Calculated properties

2H-MoS<sub>2</sub>:Br (P63/mmc, [Br] = 7.7×10²⁰ cm⁻³, 2.08% of S sites), bulk layered crystal, periodic array of neutral dopants, at the undoped r2SCAN+rVV10 lattice, site symmetry 3m, no spin-orbit coupling
functional: HSE06 on r²SCAN+rVV10 geometries
remark: not checked against measurements; another form is close in energy, and other methods may prefer it; its carriers are neither clearly free nor bound
shift of the valence band edge on doping (aligned at the host's cores): -0.021 eV
spectral weight kept by the valence band edge: 99 %
share of the valence band edge on Br: 0.2 %
shift of the conduction band edge on doping (aligned at the host's cores): -0.038 eV
spectral weight kept by the conduction band edge: 73 %
share of the conduction band edge on Br: 1.1 %

wurtzite CdSe (P63mc) with Cl on 2.78% of the Se sites (4.9×10²⁰ cm⁻³), periodic array of neutral dopants, at the undoped r2SCAN+rVV10 lattice, no spin-orbit coupling
functional: HSE06 on r²SCAN geometries
remark: not checked against measurements
shift of the valence band edge on doping (aligned at the host's cores): -0.041 eV
spectral weight kept by the valence band edge: 94 %
share of the valence band edge on Cl: 0.2 %
shift of the conduction band edge on doping (aligned at the host's cores): -0.109 eV
spectral weight kept by the conduction band edge: 99 %
share of the conduction band edge on Cl: 0.9 %